Within r2SCAN+rVV10, a single V adatom on suspended graphene with a tetravacancy made by removing one C atom and its three neighbours, each of its 6 edge atoms terminated by one H (where the adatom comes to rest) (remark: this method missed its lab check) is found to have an out-of-plane distance from the centre plane of the sheet of 1.32 Å.
one Sn atom on freestanding graphene containing a 55-77 Stone-Wales defect (where the adatom comes to rest) was studied in r2SCAN+rVV10 (remark: this method missed its lab check), where its out-of-plane distance from the centre plane of the sheet equals 2.36 Å.
Within r2SCAN+rVV10, one Ne atom on free-standing monolayer 1H-WS2 with two S vacancies, one in each face and as close as they can be (at the transition state for passing through) (remark: bonds of the sheet break open; new bonds form within the sheet) is found to have an out-of-plane distance from the sheet's midplane of 0.01 Å, a lateral offset from the center of the defect of 0.96 Å, a net Bader charge of neon of -0.11 e, a minimum interatomic distance d_min between guest neon and the sheet's tungsten of 2.27 Å, a guest-induced pore widening (mean lateral shift of the nearest atoms away from the guest) of 0.73 Å and a max. atomic displacement (sheet) of 1.60 Å.
isolated Co atom on substrate-free 1H-MoSe2 single layer with two side-by-side through-thickness Se divacancies (at the lowest-energy site) was studied in r2SCAN+rVV10, where its out-of-plane distance from the centre plane of the sheet equals 1.19 Å, its net Bader charge of Co equals 0.25 e, its local magnetic moment on the Co atom from Hirshfeld partitioning equals 1.89 μ_B, its total spin magnetic moment equals 3 μ_B, its minimum Co–Se distance equals 2.42 Å and its minimum Co–Mo distance equals 2.42 Å.
Ni adatom on a free-standing 1H-MoTe2 monolayer with a V_Te2 column vacancy (top and bottom Te of the same column missing) (activated state for permeation through the membrane) was studied in r2SCAN+rVV10, where its out-of-plane distance from the centre plane of the sheet equals 1.17 Å, its net Bader charge of Ni equals -0.35 e, its local magnetic moment on the Ni atom from Hirshfeld partitioning equals 0.47 μ_B, its total spin magnetic moment equals 0 μ_B, its minimum Ni–Mo distance equals 2.36 Å and its sheet deformation energy equals 1.59 eV.
one Mo atom on free-standing pristine monolayer 1H-MoS2, at 4% biaxial tension (where it lands) was studied in r2SCAN+rVV10 (remark: this method missed its lab check), where its out-of-plane distance from the centre plane of the sheet equals 2.85 Å.
Sb single atom on free-standing 1H-phase MoS2 monolayer with one Nb dopant occupying one Mo site (activated state for permeation through the membrane) was studied in r2SCAN+rVV10, where its out-of-plane distance from the centre plane of the sheet equals 0.85 Å, its net Bader charge of Sb equals 0.79 e, its local magnetic moment on the Sb atom from Hirshfeld partitioning equals 0.00 μ_B, its total spin magnetic moment equals 0 μ_B, its minimum Sb–S distance equals 2.30 Å and its minimum Sb–Mo distance equals 2.49 Å.
Within r2SCAN+rVV10, lone Cu atom on a substrate-free pristine 1T-PtSe2 single layer (where the adatom comes to rest) (remark: this method missed its lab check) is found to have an out-of-plane distance from the centre plane of the sheet of 2.50 Å.
a single O atom on a pristine freestanding 1H-MoS2 monolayer (transition-state structure for through-plane transport) was studied in r2SCAN+rVV10 (remark: bonds of the sheet break open), where its out-of-plane distance from the sheet's midplane equals 0.79 Å, its net Bader charge of oxygen equals -0.96 e, its magnetic moment in the PAW sphere of O equals 0.00 μB, its minimum interatomic distance d_min between guest oxygen and the sheet's molybdenum equals 1.94 Å, its max. atomic displacement (sheet) equals 0.74 Å and its deformation energy E_def of the sheet equals 2.92 eV.
single Ir atom on freestanding pristine monolayer 1H-WSe2 (activated state for permeation through the membrane) was studied in r2SCAN+rVV10, where its out-of-plane distance from the centre plane of the sheet equals 0.74 Å, its net Bader charge of Ir equals -0.31 e, its local magnetic moment on the Ir atom from Hirshfeld partitioning equals 0.14 μ_B, its total spin magnetic moment equals 1 μ_B, its minimum Ir–Se distance equals 2.39 Å and its minimum Ir–W distance equals 2.40 Å.
single Sn atom on freestanding pristine monolayer 1H-TaS2 (where the adatom comes to rest) was studied in rev-vdW-DF2 (remark: the same calculation in r2SCAN+rVV10 missed its lab check), where its out-of-plane distance from the centre plane of the sheet equals 3.28 Å.
one Au atom on free-standing graphene with a trivacancy (where it lands) was studied in r2SCAN+rVV10 (remark: this method missed its lab check), where its out-of-plane distance from the centre plane of the sheet equals 0.00 Å.
Ag single atom on pristine 2D hexagonal bilayer SiO2, free-standing (activated state for permeation through the membrane) was studied in r2SCAN+rVV10, where its out-of-plane distance from the centre plane of the sheet equals 2.33 Å, its net Bader charge of Ag equals 0.13 e, its local magnetic moment on the Ag atom from Hirshfeld partitioning equals 0.51 μ_B, its total spin magnetic moment equals 1 μ_B, its minimum Ag–O distance equals 2.71 Å and its minimum Ag–Si distance equals 3.14 Å.
an individual He atom on a suspended, defect-free single-layer h-BN membrane (at the vdW adsorption minimum) was studied in r2SCAN+rVV10, where its out-of-plane distance from the sheet's midplane equals 3.05 Å, its net Bader charge of helium equals 0.00 e, its minimum interatomic distance d_min between guest helium and the sheet's boron equals 3.35 Å, its minimum interatomic distance d_min between guest helium and the sheet's nitrogen equals 3.36 Å, its max. atomic displacement (sheet) equals 0.01 Å and its net magnetic moment equals 0.00 μ_B.
Within r2SCAN+rVV10, Ca on free-standing graphene with a 21.8° tilt GB (5-7 defects) (where the adatom comes to rest) (remark: this method missed its lab check) is found to have an out-of-plane distance from the centre plane of the sheet of 1.86 Å.
one Xe atom on free-standing graphene with a six-atom hole (one ring) whose 6 rim atoms each carry one H (transition-state structure for through-plane transport) was studied in r2SCAN+rVV10, where its out-of-plane distance from the sheet's midplane equals 0.00 Å, its lateral offset from the center of the defect equals 0.00 Å, its net Bader charge of xenon equals 0.09 e, its minimum interatomic distance d_min between guest xenon and the sheet's hydrogen equals 2.33 Å, its guest-induced pore widening (mean lateral shift of the nearest atoms away from the guest) equals 0.16 Å and its max. atomic displacement (sheet) equals 1.51 Å.
Within r2SCAN+rVV10, Ta single atom on free-standing 1H-phase MoS2 monolayer with one Nb dopant occupying one Mo site (where the adatom comes to rest) (remark: this method missed its lab check) is found to have an out-of-plane distance from the centre plane of the sheet of 3.11 Å.
Within r2SCAN+rVV10, one Ne atom on free-standing monolayer h-BN with a divacancy (transition-state structure for through-plane transport) (remark: bonds of the sheet break open) is found to have an out-of-plane distance from the sheet's midplane of 0.01 Å, a lateral offset from the center of the defect of 0.49 Å, a net Bader charge of neon of -0.04 e, a minimum interatomic distance d_min between guest neon and the sheet's boron of 2.04 Å, a guest-induced pore widening (mean lateral shift of the nearest atoms away from the guest) of 0.56 Å and a max. atomic displacement (sheet) of 0.84 Å.
Within r2SCAN+rVV10, one Ti atom on free-standing monolayer h-BN with a single B vacancy, at 2% biaxial tension (where it lands) (remark: this method missed its lab check) is found to have an out-of-plane distance from the centre plane of the sheet of 0.96 Å.
one W atom on free-standing pristine monolayer 1H-WS2 (where it lands) was studied in r2SCAN+rVV10 (remark: this method missed its lab check), where its out-of-plane distance from the centre plane of the sheet equals 3.06 Å.
Zn single atom on free-standing 1H-phase MoS2 monolayer with one Re dopant occupying one Mo site (where the adatom comes to rest) was studied in r2SCAN+rVV10 (remark: this method missed its lab check), where its out-of-plane distance from the centre plane of the sheet equals 4.27 Å.
Au adatom on free-standing single-layer 1H-MoS2 containing three empty S columns about one ring (activated state for permeation through the membrane) was studied in r2SCAN+rVV10, where its out-of-plane distance from the centre plane of the sheet equals 0.84 Å, its net Bader charge of Au equals -0.70 e, its local magnetic moment on the Au atom from Hirshfeld partitioning equals 0.02 μ_B, its total spin magnetic moment equals 1 μ_B, its minimum Au–Mo distance equals 2.54 Å and its sheet deformation energy equals 2.44 eV.
Within r2SCAN+rVV10, isolated Au atom on substrate-free 1H-MoSe2 single layer with two side-by-side through-thickness Se divacancies (activated state for permeation through the membrane) is found to have an out-of-plane distance from the centre plane of the sheet of 3.43 Å, a net Bader charge of Au of 0.04 e, a local magnetic moment on the Au atom from Hirshfeld partitioning of 0.03 μ_B, a total spin magnetic moment of 1 μ_B, a minimum Au–Se distance of 2.40 Å and a sheet deformation energy of 0.53 eV.
one Ir atom on free-standing monolayer h-BN with a single B vacancy, at 6% biaxial tension (at the transition state for passing through) was studied in r2SCAN+rVV10, where its out-of-plane distance from the centre plane of the sheet equals 0.00 Å, its net Bader charge of Ir equals 0.93 e, its local magnetic moment on the Ir atom from Hirshfeld partitioning equals 0.00 μ_B, its total spin magnetic moment equals 0 μ_B, its minimum Ir–N distance equals 1.87 Å and its sheet deformation energy equals 0.35 eV.